- Mn3FeB2C2 [Pm]: r2SCAN+rVV10 cell volume per atom 8.5 Å3/atom
- Sr3Pd7Al2 [R-3m]: r2SCAN+SOC electronic density of states near the Fermi level (within about 0.4 eV) 0.370 states/eV per atom
- Al4N2PAs [P3m1], C substitutional on As (CAs), 1/4 substitution: r2SCAN+SOC substitutional energy -0.56 eV
- Sb4Te3 [R-3m], Y substitutional on Sb (YSb) (6-fold site), 1/16 substitution: TM substitutional energy -3.05 eV
- V2CoNi2Si4 [I4mm], (100) facet, film 5.7 angstroms in thickness: HSE06 work function Φ 4.37 eV
- ordered Ge1.5Si5.5C [P1], B substitutional on C (BC) (next to 4 Si), 1/4 substitution: HSE06 electronic density of states near the Fermi level (within about 0.4 eV) 0.074 states/eV per atom
- BaCa3Al8 [Cm], In substituting for Al (site 2 of 4), 1 in 24: r2SCAN+SOC (remark: doubtful: it includes the strain energy of another functional's geometry) substitutional energy -0.09 eV
- Ti3N [P6322], neutral Ar interstitial (Ar_i), simulation box of 24 atoms: r2SCAN (remark: doubtful: the average over energy may be far from the value at the Fermi level itself, and can even change the other way) electronic density of states near the Fermi level (within about 0.4 eV) 0.642 states/eV per atom
- MgLa3O [Pm-3m], neutral O vacancy (VO), 40-atom host supercell, chemical potentials taken from the elemental phases: LDA (remark: doubtful: it includes the strain energy of another functional's geometry) formation energy 7.20 eV
- OsTlOCl4 [C2/m]: HSE06 (remark: doubtful: it includes the strain energy of another functional's geometry) enthalpy of formation -0.72 eV per atom
- Fe6Ga2B [P31m]: r2SCAN electronic density of states near the Fermi level (within about 0.4 eV) 0.489 states/eV per atom, spin polarization P close to the Fermi level -58.64 %, maximum local spin moment 2.760 μ_B
- CaYIr [F-43m], (110) facet, film 16.6 angstroms in thickness: vdW-DF-cx ionisation energy 2.34 eV
- La2Cu4Ga3Sn [C222], Au substituting for Ga (5-fold site), 1 in 9: PBEsol a 6.058 Å, unit-cell parameter b 6.073 Å, lattice parameter c 10.14 Å, mean distance between the dopant and its 5 nearest neighbours 2.628 Å, ΔV/V (per-atom volumes) 0.600 %
- Co5B2Si [Fmmm], Pt substituting for Co (3-fold site), 1 in 20: PET-OMat-S (machine-learned potential) substitutional energy 0.48 eV
- CoNi3Cu2Al6 [Amm2], neutral Cu vacancy (VCu) (14-fold site), 24-atom host supercell, chemical potentials taken from the elemental phases: PBEsol formation energy 0.47 eV
- Tl2O2ClBr [Pmm2], free-standing 2D crystal, 3 ML: rVV10 (remark: doubtful) ionisation energy 7.67 eV